DFT results

* Ca3Mg9Rh2 in No. 71: r²SCAN hyperbolic bandwidth 0.00 eV, average interband dielectric loss factor ε″ over the 800–2500 nm band 41
* Y3ZrNi8 in R3m: r²SCAN hyperbolic bandwidth 0.00 eV, average interband dielectric loss factor ε″ over the 800–2500 nm band 55
* BaPtAgIn in No. 160: r²SCAN hyperbolic bandwidth 0.00 eV, average interband dielectric loss factor ε″ over the 800–2500 nm band 25
* Sr3ZnAl3Ge2 in No. 189: r²SCAN hyperbolic bandwidth 0.00 eV, average interband dielectric loss factor ε″ over the 800–2500 nm band 29
* Sr2AgAu in No. 26: r²SCAN hyperbolic bandwidth 0.00 eV, average interband dielectric loss factor ε″ over the 800–2500 nm band 32
* ScAg3Al2 in No. 194: r²SCAN hyperbolic bandwidth 0.00 eV, average interband dielectric loss factor ε″ over the 800–2500 nm band 47
* Mg6Ga8Al in No. 148: r²SCAN hyperbolic bandwidth 0.00 eV, average interband dielectric loss factor ε″ over the 800–2500 nm band 84
* Y3Cu4Zn2 in C2/m: r²SCAN hyperbolic bandwidth 0.00 eV, average interband dielectric loss factor ε″ over the 800–2500 nm band 40
* Sc3Au2Zn in No. 123: r²SCAN hyperbolic bandwidth 0.00 eV, average interband dielectric loss factor ε″ over the 800–2500 nm band 25
* Ni6GeSb in No. 123: r²SCAN hyperbolic bandwidth 0.00 eV, average interband dielectric loss factor ε″ over the 800–2500 nm band 45
* La2Zn4Al3Ge in P-4m2: r²SCAN hyperbolic bandwidth 0.00 eV, average interband dielectric loss factor ε″ over the 800–2500 nm band 42
* Y4MgAg3 in No. 47: r²SCAN hyperbolic bandwidth 0.00 eV, average interband dielectric loss factor ε″ over the 800–2500 nm band 32